Computed values

| Formula | Space group | Functional | Elastic modulus C44 [GPa] | ν_VRH | vL (polycrystal) [km/s] | Polycrystalline shear wave velocity [km/s] | Debye characteristic temperature from elastic data [K] |
|---|---|---|---|---|---|---|---|
| Ta2MoGa | P4/mmm | PET-MAD-S 1.6 (machine-learned potential) | 61.59 | 0.327 | 4.358 | 2.210 | 289.9 |
| Al3CoRhRu | P3m1, trigonal | MACE-MPA-0 (machine-learned potential) | 109.3 | 0.253 | 6.946 | 3.995 | 562.1 |